First-principles data

When Lu2Ni2Al in Immm ((111) top surface, current along [1-10], single crystal with fully diffuse surfaces) is calculated with r2SCAN + a Boltzmann size-effect model (remark: not checked against measurements; its bulk resistivity comes from a calculation that missed its lab check), the thin-film resistivity at 295 K and 5 nm thickness is 57.2 μΩ-cm, the thin-film resistivity at 295 K and 10 nm thickness is 44.3 μΩ-cm and the thin-film resistivity at 295 K and 20 nm thickness is 37.6 μΩ-cm.

We ran r2SCAN + a Boltzmann size-effect model on LiRh3 in Imm2 ((001) top surface, current along [100], single crystal with fully diffuse surfaces) (remark: not checked against measurements; its bulk resistivity comes from a calculation that missed its lab check) and found that its thin-film resistivity at 295 K and 5 nm thickness is 10.0 μΩ-cm, its thin-film resistivity at 295 K and 10 nm thickness is 8.79 μΩ-cm and its thin-film resistivity at 295 K and 20 nm thickness is 8.11 μΩ-cm.

We ran r2SCAN + a Boltzmann size-effect model on Pd3Be in Cmcm (monocrystalline, zero surface specularity, mean over crystallographic orientations) (remark: not checked against measurements; its bulk resistivity comes from a calculation that missed its lab check) and found that its thin-film resistivity at 295 K and 5 nm thickness is 17.0 μΩ-cm, its thin-film resistivity at 295 K and 10 nm thickness is 11.7 μΩ-cm, its thin-film resistivity at 295 K and 20 nm thickness is 8.73 μΩ-cm and its thin-film resistivity at 295 K and 50 nm thickness is 6.83 μΩ-cm.

We ran r2SCAN + a Boltzmann size-effect model on α-WB in I41/amd ((100) top surface, current along [010], single crystal with fully diffuse surfaces) (remark: not checked against measurements; its bulk resistivity comes from a calculation that missed its lab check) and found that its thin-film resistivity at 295 K and 5 nm thickness is 24.3 μΩ-cm, its thin-film resistivity at 295 K and 10 nm thickness is 18.8 μΩ-cm and its thin-film resistivity at 295 K and 20 nm thickness is 15.9 μΩ-cm.

When LiIr3 in Imm2 (monocrystalline, zero surface specularity, mean over crystallographic orientations) is calculated with r2SCAN + a Boltzmann size-effect model (remark: not checked against measurements; its bulk resistivity comes from a calculation that missed its lab check), the thin-film resistivity at 295 K and 5 nm thickness is 25.3 μΩ-cm, the thin-film resistivity at 295 K and 10 nm thickness is 20.7 μΩ-cm, the thin-film resistivity at 295 K and 20 nm thickness is 18.4 μΩ-cm and the thin-film resistivity at 295 K and 50 nm thickness is 17.1 μΩ-cm.